Computed values

| formula | symmetry | case | method | result | experiment |
|---|---|---|---|---|---|
| tetragonal ZnPdTi₂ | #99 | (110) surface, t_film = 6.8 Å | DFT (PBE) | work function 4.37 eV | - |
| orthorhombic diantimony triselenide | #62 | 2D slab, 2L | HSE06@PBE | calculated smallest direct gap 1.382 eV | bulk Sb2Se3 (orthorhombic, Pnma): smallest direct gap = 1.17 eV (298 K) |